PbGeSSe [Pmn21] (+4.5% shear strain between [001] and [100]) was studied in PBE, where its hole mass (harmonic mean over directions) equals 0.493 m_e.